Calculated properties

rhombohedral Ca3NiMnO6 (R-3c, #167); r2SCAN meta-GGA; D_calc 4.37 g/cm3; formation energy with respect to competing phases 1 meV atom⁻¹; atomisation energy per atom 5.42 eV atom⁻¹
tetragonal barium tritelluride (P-421m, #113); r²SCAN+rVV10; average volume per atom 35.2 Å3/atom
monoclinic Ba3SeO6(201) slab (C2/m, #12); r2SCAN meta-GGA; surface formation energy 0.67 J/m2
orthorhombic strontium hafnate(101) slab (Pnma, #62); r2SCAN meta-GGA; surface formation energy 1.33 J/m2
tetragonal Ni8Al (I4/mmm, #139); r2SCAN meta-GGA; shear modulus μ 101 GPa; Young modulus 262 GPa
cubic LiRh2As (Fm-3m, #225); r2SCAN meta-GGA; D_calc 9.41 g/cm3; formation energy with respect to competing phases -36 meV atom⁻¹; atomisation energy per atom 4.40 eV atom⁻¹; electronic DOS g(EF) 0.35 per eV per atom
orthorhombic LaZn3As3 (Pnma, #62); HSE06 with spin-orbit coupling where it matters, at 300 K; m*_DOS,h (HSE06) 0.41 m_e
Fe3AlSi2 (P4/mmm), interstitial H; r2SCAN meta-GGA; single-atom hydrogen binding energy in the host -0.43 eV; V(host + one H atom) − V(host) 2.3 Å3; total magnetic moment of the cell with one extra H atom relative to the pristine cell 0.00 μB
tetragonal BiGa2S4 (P4/nnc, #126); HSE06 hybrid DFT; calculated VBM–CBM gap 3.28 eV
orthorhombic HfTaC (Pnma, #62); r2SCAN meta-GGA; D_calc 13.77 g/cm3; formation energy with respect to competing phases 74 meV atom⁻¹; atomisation energy per atom 7.99 eV atom⁻¹; electronic DOS g(EF) 0.46 per eV per atom
cadmium silicon phosphide chalcopyrite; HSE06 hybrid DFT; calculated Eg^dir 2.01 eV; calculated band gap including spin-orbit coupling 2.01 eV; vs experiment: smallest direct gap = 2.71 eV (chalcopyrite, 90 K, thermoreflectance), band gap = 2.21 eV (chalcopyrite)
Mg8Hg7Zn16GeS32 (P-42m); r²SCANh; calculated VBM–CBM gap 1.63 eV
tetragonal TaCo4Be3 (P4/mmm, #123); r2SCAN meta-GGA; bulk modulus K 222 GPa
monoclinic yttrium orthosilicate (C2/c, #15); a fit to the RPA's screening (on r²SCAN's bands); screening wave vector 1.37 Å⁻¹
hexagonal Gd6NiTe2 (P-62m, #189); r2SCAN meta-GGA; highest magnetic moment on any atom 7.48 μB; μ0M 2.25 T; abs((N_↑ − N_↓)/(N_↑ + N_↓)) at EF 12 %; lowest energy among non-FM spin configurations, referenced to FM 31 meV per magnetic atom
rhombohedral CuGePS(0001) slab (R3m, #160); r2SCAN meta-GGA; surface formation energy 0.54 J/m2
cubic Hf2MoIn (Fm-3m, #225); r2SCAN meta-GGA; shear modulus μ 43 GPa; Young modulus 118 GPa
cubic NbGe (P213, #198); r2SCAN meta-GGA; heat of formation -0.39 eV atom⁻¹
tetragonal MgCd4Se5 (I-4, #82), Fe_i defect; the study of a defect (r²SCAN+rVV10, against HSE06's band edges); ΔHf of the defect at EF = E_VBM + Eg/2 in its most favorable growth limit 1.39 eV; ΔEf of the interstitial (EF at mid-gap, μ of the pure element) 1.39 eV
cubic Cu3AsTe4 (P-43m, #215); r2SCAN meta-GGA; D_calc 6.07 g/cm3; formation energy with respect to competing phases 15 meV atom⁻¹; atomisation energy per atom 3.01 eV atom⁻¹; electronic DOS g(EF) 0.39 per eV per atom
tetragonal BaAgInSn2(110) slab (I4mm, #107); r²SCAN+rVV10; surface formation energy 0.79 J/m2
NiPd4 (I4/mmm); r2SCAN meta-GGA; highest magnetic moment on any atom 1.11 μB; μ0M 0.36 T; abs((N_↑ − N_↓)/(N_↑ + N_↓)) at EF 63 %; lowest energy among non-FM spin configurations, referenced to FM 17 meV per magnetic atom
Rb3TaSe4 (Pnma); derived from HSE06, and from the study of self-trapping (r²SCAN+rVV10, with the carrier's self-interaction removed); calculated band gap minus the self-trapped hole level depth 2.75 eV
rhombohedral MnCo2Ga4(0001) slab (R-3m, #166); r2SCAN meta-GGA; non-dissociative NH3 adsorption energy with the r2SCAN functional -0.84 eV